With r2SCAN meta-GGA, we obtain for a nitrogen substitutional in Ge-I (at the measured lattice, charge +1) a Ge Bader charge averaged over 4 atoms located 2.1 Å from the center of the defect of 0.36 e and a Ge Bader charge averaged over 11 atoms located 3.9 Å from the center of the defect of -0.01 e.